DFT results

| crystal | symmetry | case | functional | remark | result |
|---|---|---|---|---|---|
| rhombohedral intermetallic Zr6Fe7 | R-3m | (10-11)-oriented surface, 4.2 Å thick layer | GGA-PBEsol | - | density of states within about 0.2 eV of the Fermi level 1.368 states/eV per atom; spin polarisation near the Fermi level -16.01 %; largest spin moment on one atom 2.292 μB |
| rhombohedral intermetallic LaPd2Ga | R-3m | (11-20)-oriented surface, 4.4 Å thick layer | r²SCAN+SOC | - | density of states within about 0.2 eV of the Fermi level 0.389 states/eV per atom |
| Zr3TiTe8 | R-3m | sheet, 2 layers | HSE12s | doubtful | density of states within about 0.2 eV of the Fermi level 0.131 states/eV per atom |
| intermetallic TiCo3 | - | (0001) thin film, thickness ≈ 8 Å, Mn substituted for the outermost Ti | BEEF-vdW | - | density of states within about 0.2 eV of the Fermi level 1.224 states/eV per atom; spin polarisation near the Fermi level -30.87 %; largest spin moment on one atom 2.586 μB |
| rhombohedral intermetallic SrMgPd2 | R-3m | (11-20)-oriented surface, 9.0 Å thick layer | r²SCAN+rVV10 | doubtful | density of states within about 0.2 eV of the Fermi level 0.368 states/eV per atom |
| monoclinic intermetallic Au3Sn2Bi2 | C2/m | (110)-oriented surface, 4.0 Å thick layer | HSE | doubtful | density of states within about 0.2 eV of the Fermi level 0.309 states/eV per atom |
| FeAs | - | (001) film, about 9 Å thick, with Sb for the outermost As | GGA-PBEsol | - | density of states within about 0.2 eV of the Fermi level 0.830 states/eV per atom; spin polarisation near the Fermi level -39.29 %; largest spin moment on one atom 1.995 μB |
| tetragonal intermetallic LaSc2Al3 | P4/mmm | (110)-oriented surface, 9.8 Å thick layer | GGA-PBEsol | - | density of states within about 0.2 eV of the Fermi level 0.610 states/eV per atom |
| Ti2TaZn6 | P6/mmm | (10-10) surface, 6.3 Å film | optPBE-vdW | - | density of states within about 0.2 eV of the Fermi level 1.178 states/eV per atom |
| cubic copper platinum antimonide CuPtSb | F-43m | (110)-oriented surface, 10.7 Å thick layer | r²SCAN | - | density of states within about 0.2 eV of the Fermi level 0.512 states/eV per atom |
| tetragonal intermetallic Ti3Ru2Cu | P4/mmm | - | WC | - | density of states within about 0.2 eV of the Fermi level 0.720 states/eV per atom |
| Pt8PdAl2 | C2/m | (001) surface, 5.9 Å film | WC | - | density of states within about 0.2 eV of the Fermi level 0.870 states/eV per atom |